DFT results

DFT-r2SCAN predicts that SiGe (space group F-43m) doped with 3.7×10²⁰ cm⁻³ Pb occupying 1.56% of the Si sublattice (ordered alloy, neutral dopants in a periodic supercell, undoped r2SCAN lattice parameters, without SOC) (remark: not checked against measurements) has a band velocity relative to the undoped band's (corrected for the array's band folding, conduction band, at the level that one electron per dopant would reach) of 1, a spectral weight kept by the unfolded band (conduction band, at the level that one electron per dopant would reach) of 98 %, a share of the band on Pb (conduction band, at the level that one electron per dopant would reach) of 1.0 % and a share of the band on the replaced atom before doping (conduction band, at the level that one electron per dopant would reach) of 0.7 %. LAK on r2SCAN geometries predicts that Zn<sub>2</sub>SnO<sub>4</sub> (P<sub>4122</sub>) with Sb replacing 12.5% of the Zn atoms, i.e. 3.1×10²¹ Sb atoms per cm³ (ordered array of neutral impurities, 4 nearest-neighbor O, pure host's r2SCAN lattice, local symmetry 2, spin-orbit coupling neglected) (remark: not checked against measurements; its carriers are neither clearly free nor bound) has a band velocity relative to the undoped band's (corrected for the array's band folding, conduction band, at the level that one electron per dopant would reach) of 0.76, a spectral weight kept by the unfolded band (conduction band, at the level that one electron per dopant would reach) of 66 %, a share of the band on Sb (conduction band, at the level that one electron per dopant would reach) of 11 % and a share of the band on the replaced atom before doping (conduction band, at the level that one electron per dopant would reach) of 3.6 %. DFT-r2SCAN predicts that InGaZnO4 (R3m) with Re on 11.1% of the In sites (1.4×10²¹ cm⁻³) (crystal with Ga and Zn in separate layers, periodic array of neutral dopants, at the undoped r2SCAN lattice, no spin-orbit coupling) (remark: not checked against measurements) has a band velocity relative to the undoped band's (corrected for the array's band folding, at the Fermi surface) of 0.89, a spectral weight kept by the unfolded band (at the Fermi surface) of 88 %, a share of the band on Re (at the Fermi surface) of 7.6 % and a share of the band on the replaced atom before doping (at the Fermi surface) of 3.0 %. LAK on r2SCAN geometries predicts that ZnTe (space group F-43m) doped with 5.6×10²⁰ cm⁻³ Ga occupying 3.12% of the Zn sublattice (periodic impurity array (q = 0), undoped r2SCAN+rVV10 latt. params., w/o SOC) (remark: not checked against measurements) has a band velocity relative to the undoped band's (corrected for the array's band folding, conduction band, at the level that one electron per dopant would reach) of 0.96, a spectral weight kept by the unfolded band (conduction band, at the level that one electron per dopant would reach) of 81 %, a share of the band on Ga (conduction band, at the level that one electron per dopant would reach) of 1.5 % and a share of the band on the replaced atom before doping (conduction band, at the level that one electron per dopant would reach) of 1.7 %.